Calculated properties

| compound | space group | theory | result |
|---|---|---|---|
| AuCa | #62 | r2SCAN | magnetization M 0.00 Bohr magnetons per atom |
| Tl<sub>2</sub>ZnTb<sub>3</sub> | #164 | a learned potential, at 300 K with vibrations, on a structure that the potential relaxed and DFT didn't | finite-temperature volume V at 300 K (MLIP, vibrations included) 25.45 Å³/atom |
| TiSrN<sub>2</sub> | #122 | an independent-particle absorption spectrum (r2SCAN, shifted to HSE06's gap) | birefringence (λ = 589 nm) 0.125; refractive index at 589 nm 2.59; computed offset of the absorption edge above E<sub>g</sub> 0.06 eV |
| SrLiP | #187 | HSE06 | ε<sub>s</sub> 17.6 |